1. face-centered cubic Ag(110)/β-PbF2(110) interface: r2SCAN+rVV10 with HSE06 band edges (remark: this method failed a lab check: a barrier's change between two metals on one substrate) φBn 1.59 eV, φBp 3.83 eV
2. Cmcm BaPd(010) on Fm-3m NaF(100): r2SCAN+rVV10 with HSE06 band edges (remark: this method failed a lab check: a barrier's change between two metals on one substrate) φBn 1.57 eV, φBp 7.27 eV
3. cubic LuRh2(100)/cubic SrO(100) interface: r2SCAN+rVV10 with HSE06 band edges (remark: this method failed a lab check: a barrier's change between two metals on one substrate) φBn 1.29 eV, φBp 3.48 eV
4. film of TiAl(101) on HfO2(001) (baddeleyite type): r2SCAN+rVV10 with HSE06 band edges φBn 1.28 eV
5. hexagonal NiAs(10-11)/cubic ZnS(110) interface: r2SCAN+rVV10 with HSE06 band edges (remark: this method failed a lab check: a barrier's change between two metals on one substrate) φBn 1.63 eV, φBp 1.78 eV
6. cubic TiC(100)/rock-salt CdO(100) interface: r2SCAN+rVV10 with HSE06 band edges (remark: this method failed a lab check: a barrier's change between two metals on one substrate) φBn -0.753 eV, φBp 1.63 eV
7. Im-3m Na(100) on P63mc BeO(10-10): r2SCAN+rVV10 with HSE06 band edges (remark: this method failed a lab check: a barrier's change between two metals on one substrate) φBn 3.57 eV, φBp 6.02 eV
8. R-3m PdCoO2(0001) on R-3c Al2O3(0001): r2SCAN+rVV10 with HSE06 band edges (remark: this method failed a lab check: a barrier's change between two metals on one substrate) φBn 3.72 eV, φBp 4.48 eV
9. GaP(110)–Cu interface: r2SCAN with HSE06 band edges (remark: this method failed a lab check: a barrier's change between two contacts on one III–V crystal; this method failed a lab check: a barrier's change between two nitrides or other such compounds on Si or Ge) φBn 1.23 eV, φBp 0.999 eV [measured: Cu on GaP: Schottky barrier for electrons 1.2 eV (298 K, chemically prepared surface, photoresponse)]
10. hexagonal Mg(0001)/hexagonal BN(0001) interface: r2SCAN+rVV10 with HSE06 band edges (remark: this method failed a lab check: a barrier's change between two metals on one substrate) φBn 2.36 eV, φBp 3.16 eV
11. Pnnm Pd2B(101) on I41/amd BaCu2O2(100): r2SCAN+rVV10 with HSE06 band edges (remark: this method failed a lab check: a barrier's change between two metals on one substrate) φBn 1.63 eV, φBp 0.955 eV
12. orthorhombic PtGe2(101)/cubic C(110) interface, coincidence cell 2: r2SCAN+rVV10 with HSE06 band edges (remark: this method failed a lab check: a barrier's change between two metals on one substrate) φBn 4.08 eV, φBp 1.23 eV
13. BAs(110)–Cu interface: r2SCAN with HSE06 band edges (remark: this method failed a lab check: a barrier's change between two contacts on one III–V crystal; this method failed a lab check: a barrier's change between two nitrides or other such compounds on Si or Ge) φBn 1.46 eV, φBp 0.302 eV
14. ZnTe(110)–Yb3Ge5 interface: r2SCAN with HSE06 band edges (remark: this method failed a lab check: a barrier's change between two contacts on one III–V crystal; this method failed a lab check: a barrier's change between two nitrides or other such compounds on Si or Ge) φBn 1.35 eV, φBp 0.606 eV
15. Ba on ZnS(001): r2SCAN with HSE06 band edges (remark: this method failed a lab check: a barrier's change between two contacts on one III–V crystal; this method failed a lab check: a barrier's change between two nitrides or other such compounds on Si or Ge) φBn 0.874 eV, φBp 2.48 eV
16. monolayer PtTe2 on Ti(0001): r2SCAN+rVV10 with HSE06 band edges (remark: the sheet didn't stay whole; this method failed a lab check: a barrier's change between two contacts, against spectra) φBn 1.04 eV, φBp -0.389 eV
17. hexagonal NbAu2(10-10)/SnSe(100) (Pnma) interface: r2SCAN+rVV10 with HSE06 band edges (remark: this method failed a lab check: a barrier's change between two metals on one substrate) φBn -0.169 eV, φBp 1.15 eV
18. α-Al(100)/4H SiC(10-10) interface: r2SCAN+rVV10 with HSE06 band edges (remark: this method failed a lab check: a barrier's change between two metals on one substrate) φBn 1.62 eV, φBp 1.52 eV
19. Cr(110) on LiTaO3(10−10) (lithium niobate structure): r2SCAN+rVV10 with HSE06 band edges φBn 0.630 eV
20. Fm-3m TaC(100) on R-3c Al2O3(01-12): r2SCAN+rVV10 with HSE06 band edges (remark: this method failed a lab check: a barrier's change between two metals on one substrate) φBn 3.52 eV, φBp 4.68 eV
21. P6/mmm AlB2(10-12) on P42/mnm MgSb2O6(001): r2SCAN+rVV10 with HSE06 band edges (remark: this method failed a lab check: a barrier's change between two metals on one substrate) φBn -0.0773 eV, φBp 3.35 eV
22. body-centered tetragonal In(001)/orthorhombic YF3(010) interface: r2SCAN+rVV10 with HSE06 band edges (remark: this method failed a lab check: a barrier's change between two metals on one substrate) φBn 3.34 eV, φBp 6.97 eV
23. fcc Co(100)/hexagonal AlN(10-10) interface: r2SCAN+rVV10 with HSE06 band edges (remark: this method failed a lab check: a barrier's change between two metals on one substrate) φBn 2.91 eV, φBp 2.74 eV
24. hexagonal NbSe2(0001)/tetragonal SnO2(101) interface: r2SCAN+rVV10 with HSE06 band edges (remark: this method failed a lab check: a barrier's change between two metals on one substrate) φBn 0.473 eV, φBp 2.38 eV